First-principles data

With DD-PBE0 on HSE06 geometries, we obtain for an interstitial fluorine atom in cubic In2O3 (charge 0, spin 1/2, about C1 symmetry, nucleus: In with 6 O at 2.12 to 2.27 Å, 2.27 Å from the atom with the most spin) an e²Qq/h of ¹¹⁵In of 124 MHz and a Voronoi spin population of the atom of -0.004 electrons.
Calculations on Sn on Ga's site next to a vacancy of Zn in InGaZnO4 in P2/m (Ga and Zn ordered in rows, charge 0, spin 1/2, about C1 symmetry, nucleus: In with 6 O at 2.13 to 2.22 Å, 2.22 Å from the atom with the most spin, the lower in isotropic coupling's size of 2 such) with HSE06 hybrid DFT (remark: this charge is never the stable one) yield an e²Qq/h of ¹¹⁵In of 189 MHz, a η of 0.60, a Voronoi spin population of the atom of -0.006 electrons, a s contribution to the site's PAW-sphere spin magnetisation of -0.007 electrons, an atomic p spin population ρp (PAW sphere) of -0.006 electrons and a d-projected spin magnetization within the atom's PAW sphere of 0.004 electrons.